According to PBE+D3, the (11-20) surface of Na3Li3Sb2 (space group P3m1) (7.6 Å film) (remark: doubtful: it includes the strain energy of another functional's geometry) has a surface energy of 0.50 J/m2.
At the SevenNet-l3i5 (machine-learned potential) level, a (11-20) slab of ordered In<sub>0.5</sub>Al<sub>0.5</sub>P<sub>0.5</sub>Sb<sub>0.5</sub> (space group R3m) (t<sub>film</sub> = 6.3 Å) shows a surface energy of 0.37 J/m2.
According to GGA-PBE, a (11-20) slab of WSiC<sub>2</sub> (space group R3m) (t<sub>film</sub> = 4.7 Å) has a surface energy of 1.91 J/m2.
At the EAM (force field) level, the (010) surface of TaW6 (space group Fmmm) (9.0 Å film) shows a surface energy of 2.47 J/m2.
At the MACE-MPA-0 (machine-learned potential) level, a (010) slab of ordered Co<sub>2</sub>Hf<sub>0.5</sub>Zr<sub>0.5</sub>Si<sub>2</sub> (space group C2/m) (t<sub>film</sub> = 5.6 Å) shows a surface energy of 2.39 J/m2.
At the PET-OMat-S (machine-learned potential) level, a (001) slab of cobalt nickel silicide CoNiSi<sub>2</sub> (space group P2<sub>1</sub>) (t<sub>film</sub> = 13.3 Å) shows a surface energy of 1.14 J/m2.
At the PBEsol+D3 level, a (010) slab of In<sub>3</sub>AlGa<sub>2</sub>P<sub>3</sub>As<sub>3</sub> (space group Cm) (t<sub>film</sub> = 12.2 Å) (remark: doubtful: it includes the strain energy of another functional's geometry) shows a surface energy of 0.74 J/m2.
At the GGA-PBE level, a (110) slab of zinc-blende HgTe (t<sub>film</sub> = 7.1 Å) shows a surface energy of 0.14 J/m2.
At the GGA-PBE level, a (100) slab of ordered W<sub>0.4</sub>Mo<sub>0.6</sub> (space group C2/m) (t<sub>film</sub> = 19.4 Å) shows a surface energy of 3.01 J/m2.
According to MACE-MPA-0 (machine-learned potential), a (010) slab of beryllium zinc oxide Be<sub>3</sub>ZnO<sub>4</sub> (space group Amm2) (t<sub>film</sub> = 6.8 Å) has a surface energy of 2.62 J/m2.
According to CHGNet 0.3.0 (machine-learned potential), a (100) slab of hafnium tin oxide HfSnO<sub>4</sub> (space group Cmmm) (t<sub>film</sub> = 16.9 Å) has a surface energy of 0.86 J/m2.
According to GGA-PBEsol, a (11-20) slab of Cd<sub>2</sub>MgSeTe<sub>2</sub> (space group P3m1) (t<sub>film</sub> = 9.1 Å) (remark: doubtful: it includes the strain energy of another functional's geometry) has a surface energy of 0.29 J/m2.